Within DFT (PBEsol), the (11-20) surface of Sc3HfPd4 (R-3m) (4.6 Å film) is found to have a surface energy of 1.37 J/m2.
The (110) surface of CaBiO2I (Cmcm) (15.7 Å film) was studied in DFT (PBEsol), where its surface energy equals 0.66 J/m2.
Within DFT (PBEsol), Fe5Co3PtNi(1 1 0) (P4mm, tetragonal) (7.7 Å thick layer) is found to have a surface energy of 2.57 J/m2.
In3SnBi(0 0 1) (C2/m, monoclinic) (10.6 Å thick layer) was studied in HSE12s+SOC (remark: doubtful: it includes the strain energy of another functional's geometry), where its surface energy equals 0.30 J/m2.
K2NaCrF6(1 1 0) (Fm-3m, cubic) (8.8 Å thick layer) was studied in DFT (LDA) (remark: doubtful: it includes the strain energy of another functional's geometry), where its surface energy equals 0.60 J/m2.
Within optPBE-vdW, La3As2S(11-20) (P-3m1, trigonal) (12.8 Å thick layer) (remark: doubtful: it includes the strain energy of another functional's geometry) is found to have a surface energy of 1.22 J/m2.
Within hybrid DFT (HSE06), ordered IrIn0.5Ga0.5(1 1 0) (P4/mmm, tetragonal) (8.4 Å thick layer) (remark: doubtful: it includes the strain energy of another functional's geometry) is found to have a surface energy of 1.80 J/m2.
NbRhNi2(0 0 1) (Pmmn, orthorhombic) (13.8 Å thick layer) was studied in r2SCAN-L (remark: doubtful: it includes the strain energy of another functional's geometry), where its surface energy equals 2.48 J/m2.
Within DFT (LDA), the (100) surface of Ti2RhSi2 (C2/m) (8.6 Å film) (remark: doubtful: it includes the strain energy of another functional's geometry) is found to have a surface energy of 2.54 J/m2.
Mg3ScNi4(1 1 0) (P4/mmm, tetragonal) (4.4 Å thick layer) was studied in r2SCAN+rVV10, where its surface energy equals 1.43 J/m2.
Within r2SCAN+D3(BJ)-ATM, TiSnSb(1 0 0) (Fddd, orthorhombic) (8.2 Å thick layer) is found to have a surface energy of 1.30 J/m2.
Within DFT (PBEsol), FePt2Ga(1 0 0) (I4/mmm, tetragonal) (7.8 Å thick layer) is found to have a surface energy of 2.01 J/m2.